First-principles data

Within r2SCAN+rVV10, Bi adatom on free-standing N-doped monovacancy graphene, with the 3 atoms around the C vacancy replaced by N (at its landing site) (remark: this method missed its lab check) is found to have a normal distance to the central plane of the 2D layer of 1.97 angstrom.

lone magnesium adatom on suspended monolayer graphene with a subnanometre one-ring pore (six C atoms removed) whose 6 edge atoms are each capped by one fluorine atom (at the global minimum of the potential energy surface) was studied in r2SCAN+rVV10 (remark: a lower state that displaces an atom of the sheet isn't counted), where its normal distance to the central plane of the 2D layer equals 0.00 angstrom, its atoms-in-molecules (AIM) charge on Mg equals 1.80 e, its Hirshfeld moment on Mg equals 0.00 μ_B, its M_tot equals 0 μ_B and its shortest Mg-F distance equals 1.94 angstrom.

Within r2SCAN+rVV10, lone Ru atom on a substrate-free pristine 1H-WS2 single layer (at its landing site) (remark: this method missed its lab check) is found to have a normal distance to the central plane of the 2D layer of 2.72 angstrom.

Within r2SCAN+rVV10, one V atom on free-standing pristine monolayer GaSe (where it lands) (remark: this method missed its lab check) is found to have a normal distance to the central plane of the 2D layer of 3.98 angstrom.

one Ni atom on free-standing graphene with a six-atom hole (one ring) (where it lands) was studied in r2SCAN+rVV10 (remark: this method missed its lab check), where its normal distance to the central plane of the 2D layer equals 0.00 angstrom.

Within rev-vdW-DF2, lone Ta atom on a substrate-free pristine 1H-TaS2 single layer (at the energy maximum along the penetration reaction coordinate) is found to have a normal distance to the central plane of the 2D layer of 0.51 angstrom, an atoms-in-molecules (AIM) charge on Ta of 1.48 e, a Hirshfeld moment on Ta of 0.00 μ_B, a M_tot of 0 μ_B, a shortest Ta-S distance of 2.32 angstrom and a minimum Ta-Ta distance of 2.67 angstrom.

Within r2SCAN+rVV10, an isolated helium atom on freestanding graphene with a one-ring, six-atom nanopore whose 6 rim carbons are replaced by oxygen (transition-state structure for through-plane transport) is found to have a d⊥ from the sheet midplane of 0.02 angstrom, a distance to the centre of the defect measured parallel to the sheet of 0.00 angstrom, a partial charge on He (Bader) of -0.01 e, a distance d(He–O) from the guest He to the sheet's closest O of 2.82 angstrom, a mean outward in-plane relaxation of the nearest atoms around the opening, away from the guest of 0.00 angstrom and a maximum displacement d_max of any atom in the sheet of 0.00 angstrom.

single Ni atom on free-standing monolayer 1H-MoSe2 with a single Mo vacancy (at the energy maximum along the penetration reaction coordinate) was studied in r2SCAN+rVV10, where its normal distance to the central plane of the 2D layer equals 0.00 angstrom, its atoms-in-molecules (AIM) charge on Ni equals 0.41 e, its Hirshfeld moment on Ni equals 0.00 μ_B, its M_tot equals 0 μ_B, its shortest Ni-Se distance equals 2.32 angstrom and its shortest Ni-Mo distance equals 2.84 angstrom.